Within TASK, Bi replacing Pb (site 1 of 2) in Pb₃Mg₂S₅ in C2/m (sublattice concentration 1/12) (remark: doubtful: the moment doesn't fit the electron count, so bands are partly filled on this k-mesh) is found to have a cell spin magnetic moment of 0.564 μB and a largest on-site spin moment of 0.056 μB.
Within PBEsol, Te substituting for I in Sr2H2BrI in P4mm (1 in 8) is found to have a cell spin magnetic moment of 1 μB and a largest on-site spin moment of 0.460 μB.
Within AM05, a neutral vacancy on the F sublattice (2-fold site) in CsCOF₃ (cesium trifluoromethoxide) in P2₁/c (supercell of 24 atoms) is found to have a cell spin magnetic moment of 1 μB and a largest on-site spin moment of 0.594 μB.
Sb replacing Se in Cd₆SSe₂Te₃ in Pmm2 (sublattice concentration 1/4) was studied in r2SCAN+rVV10 (remark: doubtful: the moment doesn't fit the electron count, so bands are partly filled on this k-mesh), where its cell spin magnetic moment equals 0.778 μB and its largest on-site spin moment equals 0.239 μB.
Within r2SCAN, Ag replacing Cu in Cu₂CoGeS₄ (copper cobalt germanium sulfide) in I4̄2m (sublattice concentration 1/8) (remark: not the ground state) is found to have a cell spin magnetic moment of 12 μB and a largest on-site spin moment of 2.332 μB.
Within PBEsol+D3, Ga substituting for Zn in ZnAl2Te4 in P-42m (1 in 4) (remark: doubtful) is found to have a cell spin magnetic moment of 0.001 μB and a largest on-site spin moment of 0.000 μB.
O replacing F in GaCdInF₆ in P312 (sublattice concentration 1/18) was studied in r2SCAN, where its cell spin magnetic moment equals 1 μB.
Fe replacing Si in chalcopyrite magnesium silicon arsenide (sublattice concentration 1/8) was studied in LDA, where its cell spin magnetic moment equals 4 μB and its largest on-site spin moment equals 3.218 μB.
A neutral vacancy on the O sublattice (site 3 of 8) in ordered Hf₀.₅Ti₀.₅SiO₄ in Cm (supercell of 36 atoms) was studied in GAM, where its cell spin magnetic moment equals 2 μB.
P replacing O (site 1 of 5) in CoC₁₄N₂H₁₈O₅ in Pm (sublattice concentration 1/5) was studied in r2SCAN, where its cell spin magnetic moment equals 2 μB and its largest on-site spin moment equals 2.085 μB.
Na substituting for Mg (site 1 of 2) in Mg2SiO4 in P-3m1 (1 in 12) was studied in r2SCAN+rVV10, where its cell spin magnetic moment equals 1 μB and its largest on-site spin moment equals 0.062 μB.
Within SCAN+rVV10, Te substituting for Br in ScBi2S4Br in C2/m (1 in 6) is found to have a cell spin magnetic moment of 1.006 μB and a largest on-site spin moment of 0.449 μB.
Within r2SCAN, a neutral Br vacancy (site 1 of 3) in MoBr4 in C2/m (30-atom cell) is found to have a cell spin magnetic moment of 9 μB and a largest on-site spin moment of 1.722 μB.
Within HSE06, Ca replacing K (12-fold site) in K₄Ru₂OCl₁₀ (potassium μ-oxo-bis(pentachlororuthenate(IV))) in I4/mmm (dopant: Ca, 25%) is found to have a cell spin magnetic moment of 1 μB and a largest on-site spin moment of 1.055 μB.
Within r2SCAN, Ga replacing Pb (site 1 of 2) in SnHfPb₂O₆ in R3 (sublattice concentration 1/6) is found to have a cell spin magnetic moment of 1.001 μB and a largest on-site spin moment of 0.415 μB.
Zn substituting for Co (site 3 of 7) in FeCo7Ni2 in P3m1 (14.3% Zn) was studied in AM05 (remark: doubtful), where its cell spin magnetic moment equals 13.15 μB.